Relaxed structures from a DFT study of interstitial O near the interface of amorphous Al2O3 on amorphous InGa3Zn2O8

They can include metastable forms and reference structures, such as a clean host or a free molecule. Learned potentials proposed many of the starting structures, and made any amorphous part.

A periodic cell (Al104Ga60In20O317Zn40), relaxed in HSE06:
541
Lattice="11 11 0 -11 11 0 0 0 25.3497" pbc="T T T"
Ga -2.628 3.945 0.214
O -3.146 9.36 0.202
O 7.869 9.35 0.235
O 0.281 9.914 0.276
Ga -2.669 14.94 0.269
O 0.288 20.895 0.282
In 2.543 3.882 0.359
In 2.527 14.888 0.4
O -5.421 7.185 0.618
Zn -3.526 11.286 0.609
O 5.62 7.18 0.723
Zn 7.554 11.3 0.707
Zn -7.399 11.678 0.664
Zn 3.599 11.679 0.69
Ga -1.423 9.095 0.924
Ga -5.464 16.232 0.935
Ga 5.54 16.238 0.934
Ga -1.414 20.077 0.934
Ga 3.43 7.323 0.979
Ga 3.445 18.327 0.99
O -2.064 5.506 1.125
O 3.681 5.455 1.093
O -2.05 16.496 1.119
O 3.683 16.456 1.117
In -0.028 6.191 1.234
O 1.507 7.716 1.175
O -5.201 14.181 1.169
O 5.804 14.188 1.192
O 1.52 18.717 1.191
In -0.015 17.194 1.258
O -2.012 2.869 1.589
Zn -0.062 2.881 1.645
O -2.016 13.858 1.607
O 0.35 0.994 1.727
O -7.707 10.112 1.727
O 0.343 12.009 1.749
O -8.019 13.309 1.655
O 2.978 13.307 1.678
Zn -0.066 13.893 1.678
O 3.273 10.127 1.762
Zn -9.553 9.704 1.897
Zn 1.433 9.682 1.894
O -2.021 10.546 2.121
O 8.989 10.536 2.145
O -4.726 11.357 2.15
O 6.289 11.346 2.191
O 0.71 4.49 2.349
O -1.127 7.803 2.322
O -1.125 18.79 2.337
O 0.74 15.494 2.355
Ga -4.958 13.096 2.597
Ga 6.056 13.093 2.607
O -7.052 7.817 2.744
O 3.923 7.809 2.742
O -5.012 5.536 2.761
Zn -2.699 6.423 2.756
O -5.018 16.499 2.775
Zn -2.7 17.39 2.773
O -3.759 8.019 3.046
O 7.246 7.986 3.104
Ga -0.728 11.389 3.134
Ga 10.301 11.385 3.13
Zn -2.312 3.68 3.271
Ga -5.377 7.304 3.335
Ga 5.605 7.28 3.301
Zn -2.294 14.613 3.327
Ga -7.143 9.891 3.443
In -3.709 10.027 3.434
Ga -8.174 13.031 3.442
Ga 3.842 9.888 3.47
In 7.285 9.994 3.472
Ga 2.829 13.022 3.46
O 0.364 9.847 3.59
O 0.383 20.844 3.598
O -6.345 13.536 3.848
O 4.661 13.541 3.845
O 0.943 6.74 3.895
O -3.736 13.409 3.945
O 7.293 13.443 3.925
Zn -6.229 15.571 3.91
Zn 4.777 15.576 3.875
O 0.96 17.745 3.897
Ga -0.298 8.086 3.96
Ga -0.285 19.089 3.967
Ga 1.253 4.824 4.074
O -8.142 11.362 4.107
Ga 1.275 15.838 4.087
O 2.863 11.367 4.156
O -0.988 1.823 4.287
O -2.321 5.25 4.293
Zn 2.801 7.137 4.287
O -1.017 12.857 4.276
O -2.313 16.216 4.301
Zn 2.814 18.155 4.292
O -5.567 9.771 4.36
O 5.415 9.752 4.391
O 1.758 2.961 4.563
O 1.77 13.973 4.574
O 3.119 16.229 4.65
O 3.096 5.212 4.652
O -2.372 10.672 4.93
O -8.017 8.933 5.005
O 2.946 8.921 5.009
O 8.612 10.662 4.952
O -5.834 7.237 5.149
O 5.122 7.212 5.133
Zn -9.379 10.348 5.133
Zn 1.585 10.34 5.121
Ga -2.712 12.501 5.237
Ga 8.308 12.511 5.2
O -0.99 8.019 5.627
Ga -5.518 13.438 5.561
Ga 5.479 13.457 5.552
O -5.095 15.251 5.616
O 5.904 15.26 5.59
O -0.971 19.015 5.635
O 0.514 4.698 5.813
O 0.53 15.708 5.827
Zn -0.306 2.907 5.883
Zn -0.32 13.929 5.877
Ga 4.596 8.836 5.965
Ga -6.35 8.88 5.953
O 6.641 12.157 6.104
In -3.201 4.983 6.198
O -4.358 12.153 6.16
In -3.205 15.984 6.209
Zn 4.796 5.853 6.404
Zn 4.802 16.851 6.377
O -2.255 2.857 6.481
In 2.425 3.859 6.517
O -2.255 13.855 6.502
In 2.432 14.84 6.523
Zn -0.259 6.337 6.578
Zn -0.244 17.345 6.607
In -1.919 9.563 6.693
In 9.12 9.568 6.702
O 0.549 10.298 6.694
O 4.051 13.433 6.729
O -6.96 13.455 6.725
O 0.612 21.281 6.718
O 4.533 10.433 6.984
O -6.454 10.461 6.975
O -3.939 9.16 7.194
O 7.101 9.175 7.253
Ga 6.303 10.811 7.355
O 0.943 13.466 7.442
O 0.953 2.489 7.464
O -1.821 5.726 7.46
O 1.301 7.076 7.488
Ga -4.691 10.816 7.466
O -1.821 16.728 7.46
O 1.325 18.063 7.532
O -4.696 6.006 7.624
O 3.606 5.101 7.718
O 3.633 16.072 7.701
O -4.709 17.018 7.65
O 4.207 8.047 7.772
O -6.783 8.064 7.753
Ga 0.823 8.763 7.79
Zn -9.56 11.604 7.838
Zn 1.476 11.591 7.779
Ga 0.879 19.764 7.83
O -2.226 11.241 8.097
O 8.891 11.268 8.067
Ga 4.446 12.906 8.437
Ga -6.584 12.951 8.443
O -0.923 8.859 8.473
In -2.988 13.234 8.492
In 8.046 13.204 8.463
O -0.885 19.854 8.467
Ga -7.149 9.804 8.64
Zn 2.859 6.701 8.689
In -4.845 7.824 8.745
Ga 3.851 9.781 8.661
O 6.129 12.147 8.688
O -4.903 12.215 8.727
Zn 2.931 17.702 8.665
In 6.163 7.82 8.787
O 2.021 9.543 8.895
O -7.852 11.738 8.873
O 3.144 11.737 8.886
Ga 5.448 15.821 8.912
O -3.878 3.98 9.031
O -8.949 9.507 8.987
Ga -5.567 15.844 8.952
O -3.89 15.014 9.074
Zn -2.197 5.096 9.22
Ga 0.343 13.74 9.214
Zn -2.222 16.143 9.239
Ga 0.389 2.758 9.256
O -1.354 3.203 9.509
O -1.372 14.228 9.513
O 5.459 9.685 9.643
O -5.498 9.757 9.559
O -6.546 14.328 9.645
O 4.491 14.287 9.639
O 0.293 0.869 9.689
O 0.223 11.869 9.676
O 1.608 4.012 9.832
Ga -1.454 10.954 9.797
Ga 9.626 10.951 9.77
O 1.617 14.939 9.805
O -6.164 6.286 9.904
Ga -1.558 7.926 9.916
Ga -1.511 18.903 9.899
O 4.841 6.312 9.966
O -3.277 7.337 9.98
O -3.214 18.258 9.961
O -0.862 17.257 10.309
O -0.977 6.259 10.352
Zn 1.899 11.059 10.362
Zn -8.944 11.142 10.456
O 2.1 6.938 10.636
Zn 6.297 11.236 10.558
Zn -4.796 11.33 10.614
O -2.806 12.038 10.578
O 8.23 11.997 10.555
O 2.279 17.881 10.703
Ga 3.075 14.31 10.807
Ga 3.069 3.388 10.854
O -1.268 9.485 10.991
O -1.234 20.473 10.958
In 0.788 16.412 11.129
In 0.707 5.451 11.163
O 2.941 9.811 11.344
O -7.945 9.81 11.386
O 2.423 12.74 11.523
O -8.643 12.829 11.502
In -1.86 2.586 11.66
Zn -3.266 6.274 11.687
In -1.888 13.6 11.686
Ga 4.26 17.349 11.682
Ga 4.395 6.382 11.769
Zn -3.214 17.296 11.758
Ga 2.154 8.299 11.913
O -0.038 14.556 11.948
Ga 2.216 19.322 11.921
O -0.085 3.622 11.955
O 3.502 15.624 12.034
O -2.835 4.446 12.132
O 3.567 4.683 12.075
O 5.32 12.019 12.058
O -5.719 12.111 12.121
O -2.801 15.465 12.176
O -5.054 6.738 12.385
O 6.039 6.93 12.413
Zn 3.683 11.139 12.53
O -0.634 1.146 12.844
Ga -1.235 9.105 12.847
Zn -7.036 10.793 12.787
O -0.688 12.104 12.831
Ga 1.089 12.543 12.841
Ga -1.164 20.079 12.787
Ga 1.183 1.498 12.897
O -2.67 7.915 12.936
O -2.53 18.843 12.946
O 0.622 19.32 12.943
O 3.463 7.495 12.985
O 0.559 8.32 12.971
O 3.471 18.481 13.032
O 0.706 16.636 13.232
O 0.619 5.65 13.292
O -5.217 9.813 13.386
Ga 6.188 12.85 13.411
Ga -4.446 8.098 13.467
Ga 6.716 8.256 13.536
O 1.993 11.079 13.543
O -8.912 11.044 13.585
Ga -4.765 12.695 13.583
O 8.034 13.094 13.593
Al 0.039 4.053 13.674
O -2.906 13.144 13.688
O -4.965 14.584 13.733
O 5.992 14.653 13.702
Al 0.079 15.069 13.651
Al -3.19 4.103 13.827
O 6.557 10.048 13.783
Zn -6.793 15.117 13.789
Zn 4.132 15.171 13.768
Al -3.184 15.063 13.867
O 1.276 2.873 14.079
O -4.309 10.7 14.092
O 1.306 13.875 14.059
Al 0.745 18.044 14.219
Al 0.67 7.068 14.268
O 9.713 10.056 14.332
O -1.306 10.039 14.419
O -1.475 4.032 14.583
Ga -1.55 11.975 14.595
Ga 9.456 11.986 14.557
O -1.404 15.141 14.584
O -3.512 5.625 14.789
Al 3.721 7.509 14.823
O -3.505 16.588 14.841
Al -7.28 7.496 14.874
O 4.214 5.738 15.011
O 4.207 16.709 15.045
O -5.231 7.62 15.12
O 5.81 7.639 15.111
O 3.392 9.311 15.095
O 5.53 12.359 15.123
O -7.66 9.278 15.165
Al -8.979 10.495 15.244
Al 2.033 10.485 15.174
O -0.659 18.313 15.202
O 2.068 6.816 15.259
O -0.707 7.31 15.3
Al 6.496 10.85 15.321
O -5.566 12.533 15.329
O 2.075 17.775 15.289
O 3.256 3.5 15.527
O 3.31 14.434 15.506
Al -5.121 5.792 15.648
Al -5.128 16.84 15.659
Al -2.186 17.51 15.688
Al -2.256 6.523 15.759
Al 1.471 13.524 15.841
Al -1.032 20.017 15.771
O -0.467 1.926 15.886
Al 1.44 2.554 15.862
Al 2.526 5.163 15.873
Al -1.058 9.032 15.924
O 8.1 11.364 15.902
O -0.407 12.96 15.887
Al 2.567 16.121 15.901
O 0.683 9.674 16.037
Al -4.562 11.244 16.015
O -2.78 11.448 16.013
O 0.82 4.308 16.126
O -2.718 8.247 16.142
O -8.733 12.007 16.087
O 2.321 11.977 16.053
O 0.877 15.295 16.117
O -2.66 19.25 16.075
O 0.624 20.694 16.083
Al 4.815 13.701 16.166
Al -6.266 13.85 16.299
Al -1.133 3.596 16.388
Al -1.032 14.685 16.364
O 5.779 9.813 16.527
O 5.846 15.13 16.491
O -5.292 9.783 16.6
O -5.175 15.225 16.574
Al 6.674 8.248 16.74
Al 4.112 9.359 16.732
Al -4.389 8.235 16.766
Al -6.95 9.332 16.811
O -2.741 14.037 16.838
O -2.857 2.871 16.939
O -1.978 5.194 16.925
O -1.873 16.296 16.948
O -6.927 7.617 17.034
O 4.085 7.649 16.999
O -4.263 6.378 17.174
O -4.213 17.427 17.185
Al -3.576 15.524 17.32
Al -3.626 4.41 17.359
Al 8.057 12.212 17.468
Al -2.792 12.434 17.481
O 2.671 5.339 17.616
O -8.132 10.223 17.628
O 2.943 10.202 17.625
O 2.7 16.296 17.642
O 4.398 12.944 17.664
O 1.554 2.567 17.833
Al 1.183 9.632 17.77
O -6.771 13.095 17.764
O 1.647 13.548 17.819
Al 1.117 20.633 17.837
O -4.442 11.977 17.853
Al 2.771 12.031 17.917
Al -8.307 12.062 17.968
O -0.728 9.151 18.125
O -0.669 3.486 18.235
Al 1.232 4.373 18.239
Al 2.934 6.998 18.158
O 1.47 7.973 18.241
O -0.572 14.51 18.23
Al 2.909 17.963 18.176
O 6.629 11.62 18.334
Al 1.255 15.358 18.274
O 1.482 18.969 18.268
O -0.687 20.13 18.297
O -4.126 8.481 18.517
O 6.957 8.565 18.467
O 9.425 11.831 18.517
Al -0.029 1.843 18.593
O 0.182 5.76 18.585
O -10.056 11.242 18.641
O 0.976 11.212 18.601
O -1.525 11.926 18.57
Al 0.06 12.852 18.576
O 0.232 16.772 18.637
Al -3.685 6.787 18.945
Al -3.65 17.861 18.948
Al -1.455 5.07 18.965
Al -0.184 7.459 18.966
Al -1.427 16.097 18.96
Al -0.169 18.466 19.026
O -3.43 4.79 19.082
O -1.941 6.869 19.096
Al -5.734 12.564 19.121
O -3.375 15.782 19.064
Al 5.228 12.549 19.209
O -1.918 17.882 19.151
Al -1.413 10.312 19.343
Al 6.471 10.074 19.385
Al 9.526 10.28 19.41
O -6.331 9.261 19.623
O 4.831 9.347 19.66
Al -4.586 9.731 19.727
O -7.527 11.886 19.681
O 3.498 11.922 19.667
O 3.553 6.821 19.779
O 3.516 17.761 19.806
O 1.94 4.279 20.035
O -4.975 6.417 20.128
O 6.053 6.427 20.078
O -4.917 13.872 20.147
O 6.058 13.898 20.137
O 1.951 15.238 20.063
O -2.889 10.09 20.199
O 0.515 1.919 20.308
O 8.025 10.076 20.263
O 0.585 12.89 20.285
O -5.066 11.417 20.368
Al 1.099 11.148 20.486
Al -9.982 11.173 20.519
Al -4.757 15.669 20.494
Al 6.22 15.676 20.535
Al -6.106 7.752 20.626
Al 4.999 7.818 20.641
O -8.919 9.706 20.596
O 2.206 9.741 20.6
Al -7.26 10.397 20.621
O 5.802 11.46 20.628
O -1.142 4.715 20.69
O 0.267 7.51 20.682
Al 3.884 10.462 20.683
O -1.118 15.723 20.688
Al 3.021 5.495 20.789
O -0.454 10.347 20.795
Al 3.002 16.449 20.83
O 0.241 18.474 20.758
O -0.536 21.388 20.858
Al 1.394 3.076 21.222
Al 1.419 14.03 21.249
O -4.628 8.731 21.342
O 4.455 4.596 21.354
O 4.444 15.566 21.386
Al 0.134 5.837 21.531
Al 1.818 8.15 21.532
Al -4.287 12.702 21.475
Al 6.664 12.804 21.48
O 6.338 8.54 21.643
Al 0.14 16.793 21.564
Al 1.775 19.13 21.569
O 1.895 6.26 21.91
O -7.348 8.228 21.892
O 3.683 8.207 21.887
Al 7.692 9.534 21.914
Al -3.241 9.653 21.892
O -2.629 13.386 21.941
O -3.724 4.854 22.027
O 8.34 13.326 21.982
O -3.734 15.895 22.023
O 1.895 17.231 21.954
Al -2.043 4.188 22.14
Al -2.064 15.231 22.102
O -8.238 13.46 22.229
O -9.899 11.382 22.308
O 1.123 11.4 22.287
O 2.785 13.438 22.264
O 0.507 4.009 22.391
O -6.993 10.95 22.395
O 0.524 14.974 22.403
O 4.017 10.926 22.492
Al -0.266 10.217 22.606
Al -6.762 14.365 22.604
Al -0.297 21.168 22.635
O -3.912 11.133 22.7
Al 4.231 14.368 22.663
O -1.816 20.015 22.741
O -1.109 6.062 22.778
O -1.806 9.112 22.759
O -5.289 13.413 22.801
O 5.718 13.435 22.85
O 7.197 11.074 22.864
O -1.127 16.936 22.856
O 0.898 8.837 23.041
Al -8.418 11.837 23.018
Al 2.589 11.817 23.054
O 0.893 19.814 23.069
O -5.881 6.437 23.287
Al -4.332 5.769 23.418
O 5.064 6.391 23.45
Al -5.548 10.829 23.449
Al -4.363 16.781 23.426
Al -1.651 7.5 23.541
Al -6.727 7.912 23.483
Al 4.294 7.922 23.482
Al 5.471 10.802 23.534
Al 8.519 12.334 23.465
Al -2.223 12.756 23.557
Al -1.667 18.436 23.57
O -1.675 3.785 23.935
O 10.021 11.462 23.895
O -0.921 11.578 23.899
O -1.667 14.596 23.935
O -3.342 7.14 23.972
O -5.51 9.145 24.034
O -3.345 18.103 24.038
Al 0.089 3.983 24.059
Al 0.102 14.997 24.069
O 5.464 9.145 24.159
O -6.875 14.465 24.374
O 4.124 14.491 24.419
O 2.964 8.039 24.639
O 2.965 19.018 24.643
O -8.824 11.565 24.68
O 2.169 11.571 24.708
Al -5.233 13.573 24.724
O -4.304 4.608 24.817
Al 1.129 8.405 24.781
O -3.426 12.925 24.849
Al 5.774 13.582 24.769
O -4.289 15.593 24.809
Al 1.129 19.386 24.802
O -5.818 11.837 24.873
O 5.174 11.861 24.91
O 7.587 12.901 24.866
O 0.974 5.152 25.015
O -0.662 7.725 24.996
Al -4.35 8.202 25.008
O 0.968 16.178 25.017
O -0.655 18.697 25.005
O 0.571 2.598 25.051
Al 6.656 8.185 25.066
O 0.603 13.635 25.09
Al 0.461 0.754 25.212
Al 0.468 11.775 25.244
